r2SCAN meta-GGA run on cubic LiPtAl2 (Fm-3m) finished: room-temperature resistivity = 6 uOhm cm
GGA-PBEsol run on rhombohedral Sr2MgN6C6O6 (R-3) finished: bulk elastic modulus = 70 GPa
r2SCAN meta-GGA run on hexagonal AgAuAl2O4 (P-6m2) finished: a-axis length = 2.890 Å, c lattice constant = 12.24 Å, calculated density = 7.931 g/cm3, average nearest-neighbor distance = 1.967 Å, shortest center-to-vertex distance in the Ag coordination polyhedron = 2.109 Å, longest Ag–X distance (X = first-shell neighbor) = 2.109 Å
sX-LDA run on stannite Cu2CdSiTe4 (I-42m) finished: calculated minimum direct energy gap = 1.275 eV